Calculated properties

crystal	symmetry	theory	calculated VBM–CBM gap [eV]
C<sub>8</sub>H<sub>6</sub>S<sub>2</sub>	P2<sub>1</sub>/c, No. 14	TASK	3.05